crystal & symmetry & method & result \\
\hline
tetragonal Hg$_{2}$STe & I$\bar{4}$2d & Stillinger-Weber (force field) & lowest zone-center optical phonon frequency (negative if imaginary) 53.60 1/cm \\
monoclinic Sr$_{4}$P$_{2}$ClBr & P2/m & GAM & lowest zone-center optical phonon frequency (negative if imaginary) 58.33 1/cm; mean clamped-ion dielectric constant 4.935; static refractive index n(0) averaged over directions 2.221 \\
orthorhombic HfZrAs$_{2}$S$_{2}$ & Imm2 & GGA-PBEsol & lowest zone-center optical phonon frequency (negative if imaginary) 107.1 1/cm \\
MgSnSeO6 & P312 & r²SCAN & lowest zone-center optical phonon frequency (negative if imaginary) 121.6 1/cm; mean clamped-ion dielectric constant 3.598; static refractive index n(0) averaged over directions 1.897; birefringence Δn (n$_{e}$ − n$_{o}$) -0.197 \\